DFT results

1. BaSrZnCd3Al2Si2 (space group P1): PET-OMAD-S (machine-learned potential) transverse speed of sound in a polycrystal 2.642 km/s, elastic Debye temperature 309.2 K
2. MgHgZnSe3 (space group Pmm2): PBEsol transverse speed of sound in a polycrystal 1.774 km/s, elastic Debye temperature 201.4 K
3. Ba2SnS4 (space group Ama2): PBEsol transverse speed of sound in a polycrystal 1.887 km/s, elastic Debye temperature 203.5 K
4. Zr4Te3S (space group Pm): HSE06 transverse speed of sound in a polycrystal 2.693 km/s, elastic Debye temperature 314.6 K
5. Ru2Pd4NiPtGe4 (space group I-42m): PBEsol transverse speed of sound in a polycrystal 1.752 km/s, elastic Debye temperature 241.0 K
6. LuInP2O8 (space group I-4m2): PET-OMAD-S (machine-learned potential) transverse speed of sound in a polycrystal 3.311 km/s, elastic Debye temperature 487.9 K
7. Na2Au2Ba2TeSe3 (space group P1): PET-OMat-S (machine-learned potential) transverse speed of sound in a polycrystal 1.326 km/s, elastic Debye temperature 138.8 K
8. MgZnCd2Te4 (space group Pm): PET-OMAD-S (machine-learned potential) transverse speed of sound in a polycrystal 1.656 km/s, elastic Debye temperature 173.6 K
9. MoRhAg (space group Imm2): HSE06 transverse speed of sound in a polycrystal 2.895 km/s, elastic Debye temperature 390.3 K
10. Cu5NiSn2 (space group I4/mmm): PET-OMat-S (machine-learned potential) transverse speed of sound in a polycrystal 1.900 km/s, elastic Debye temperature 263.6 K
11. K2CaSn2S4 (space group C2/m): PBEsol transverse speed of sound in a polycrystal 1.931 km/s, elastic Debye temperature 205.8 K
12. Al4InP4Sb (space group I-4): GFN1-xTB (tight binding) transverse speed of sound in a polycrystal 2.951 km/s, elastic Debye temperature 347.5 K
13. Mg2Hg2S2SeTe (space group Cm): PBEsol transverse speed of sound in a polycrystal 1.590 km/s, elastic Debye temperature 177.8 K
14. Cd2ScIn3O8 (space group R-3m): MACE-MPA-0+D3(BJ) (machine-learned potential) transverse speed of sound in a polycrystal 2.654 km/s, elastic Debye temperature 369.3 K
15. RbNa2AgSO (space group Pmn21): HSE06 transverse speed of sound in a polycrystal 1.796 km/s, elastic Debye temperature 205.9 K
16. Cs2Ac2Se3S (space group Pm): PET-OMat-S (machine-learned potential) transverse speed of sound in a polycrystal 1.756 km/s, elastic Debye temperature 172.2 K
17. CdMg2Zn2S2Te3 (space group Cm): PET-OMAD-S+D3(BJ) (machine-learned potential) transverse speed of sound in a polycrystal 1.911 km/s, elastic Debye temperature 216.0 K
18. ScHfNO2 (space group I212121): PBEsol transverse speed of sound in a polycrystal 3.591 km/s, elastic Debye temperature 520.9 K
19. YSbO4 (space group Cmmm): PBEsol transverse speed of sound in a polycrystal 3.658 km/s, elastic Debye temperature 513.9 K
20. KRb3Li2Bi2 (space group Pm): PBEsol transverse speed of sound in a polycrystal 1.333 km/s, elastic Debye temperature 130.1 K
21. aluminium orthovanadate (space group Cmcm): PBEsol transverse speed of sound in a polycrystal 4.392 km/s, elastic Debye temperature 656.3 K
22. Cs2Mg2SnTe4 (space group C2/m): HSE06 transverse speed of sound in a polycrystal 1.598 km/s, elastic Debye temperature 156.3 K
23. Cs6Au2IBr3 (space group C2): PET-OMat-S (machine-learned potential) transverse speed of sound in a polycrystal 1.055 km/s, elastic Debye temperature 93.35 K
24. Cu2Si (space group Immm): vdW-DF2 (remark: doubtful: it relaxed to a cell whose proportions differ from the given one's by over 8%) transverse speed of sound in a polycrystal 1.573 km/s, elastic Debye temperature 220.5 K
25. Y3ScC2 (space group R-3m): HSE06 transverse speed of sound in a polycrystal 3.008 km/s, elastic Debye temperature 357.5 K
26. Na2MoO2Se2 (space group C2/c): HSE06 (remark: doubtful: it relaxed to a cell whose proportions differ from the given one's by over 8%) transverse speed of sound in a polycrystal 1.508 km/s, elastic Debye temperature 174.5 K
27. Sr2PtP (space group Amm2): HSE06 transverse speed of sound in a polycrystal 2.029 km/s, elastic Debye temperature 225.8 K
28. Fe4Si3Ge (space group Im-3m): vdW-DF2 transverse speed of sound in a polycrystal 2.830 km/s, elastic Debye temperature 418.5 K
29. K4Li4Se3S (space group I4mm): PET-OMAD-S (machine-learned potential) transverse speed of sound in a polycrystal 2.411 km/s, elastic Debye temperature 279.6 K
30. B4P2AsSb (space group P-4m2): HSE06 transverse speed of sound in a polycrystal 5.438 km/s, elastic Debye temperature 746.7 K
31. CaMg2VO4 (space group Cmmm): PET-OMat-S (machine-learned potential) (remark: not the ground state) transverse speed of sound in a polycrystal 5.046 km/s, elastic Debye temperature 743.2 K
32. Y6Sb3Te2Se (space group C2/m): MACE-MPA-0 (machine-learned potential) transverse speed of sound in a polycrystal 2.368 km/s, elastic Debye temperature 255.9 K